DFT results

With transition-state theory on ωB97M-V//r2SCAN+rVV10, we obtain for the reaction Hf(NMe2)4 → HfC8H24N4(H)* (in which the surface's O-H bond parts, with what it took from the surface in brackets; Hf(NMe2)4 = tetrakis(dimethylamido)hafnium) at a full inhibitor layer of octylphosphonic acid (bound by OctPO3H2 + OH* → PC8H17O3* + H* + H2O; 5.0 per nm²), less one molecule per cell, on amorphous HfO₂ surface with an OH density of 6.7 nm⁻² (1.19 nm² cell, gas at 10 Pa) (remark: not checked against measurements; from a constrained structure, not a true saddle; one patch of a glass that a learned potential made; the final products' energy is unknown; the reference layer relaxed to a lower form; with estimated vibrations) a lg(r_net / s⁻¹) per site, competing pathways excluded, T = 150 °C of -37.2, a lg(r_net / s⁻¹) per site, competing pathways excluded, T = 250 °C of -31.1 and a lg(r_net / s⁻¹) per site, competing pathways excluded, T = 350 °C of -27.0.
Calculations on Mo(CO)6 adsorbed on a full inhibitor layer of hexanethiol (bound by HexSH → C6H13S* + ½ H2; 5.6 per nm²) on clean (100)-oriented TiN surface (1.78 nm² cell) with r2SCAN+rVV10 (remark: not checked against measurements; its electronic state is in doubt) yield a non-dissociative adsorption energy (negative if bound) of -0.31 eV.